Computed values

Crystal & System & Method & Remark & Result \\
\hline
amorphous HfO2 surface with an OH density of 6.7 nm⁻² & reaction O-H* + WCl5 → O-WCl4* + HCl, 1.19 nm² cell & HSE06-D3(BJ)//r2SCAN+rVV10 & not checked against measurements; one patch of a glass that a learned potential made; other bonds change too & reaction energy (from the separated reactants to the adsorbed products) -2.48 eV; reaction energy (from the separated reactants to the separated products) -1.96 eV; desorption energy of the gaseous product 0.52 eV \\
gas-phase electron-impact dissociative ionization SiHFCl2 + e⁻ → F⁺ + SiHCl2 + 2e⁻ & - & r2SCAN-D4//ωB97X-D3(BJ) & not checked against measurements & thermochemical threshold energy at 0 K 24.00 eV \\
defect complex of an oxygen vacancy and an added chlorine atom near the a-Al2O3/a-InGaZnO4 heterointerface & 6.4 Å into the amorphous InGaZnO4 from interface 1 & HSE06 & one site in one model; the defect moves or rebonds away from this site; a lower structure may be missing; includes a wider rearrangement of the stack; not checked against measurements & passivation reaction energy (negative if exothermic) exchanging atoms with Cl2 molecules (Fermi level at mid-gap of amorphous InGaZnO4) 0.43 eV; passivation reaction energy (negative if exothermic) from HCl, releasing 1/2 H2 (Fermi level at mid-gap of amorphous InGaZnO4) 1.41 eV \\
the reaction CO2* → CO* + O* on Mo(110) precovered with 6.2 O per nm² & 1.12 nm² cell & harmonic transition-state theory on optB88-vdW//rev-vdW-DF2 & the same calculation in rev-vdW-DF2 missed its lab check on clean surfaces' barriers; the layer rearranges into a higher form than its reference, and a lower one may exist; any barrier to entering the layer is left out & log10 of the reaction probability per collision from the gas (300 °C, if the layer doesn't block it) 0.0 \\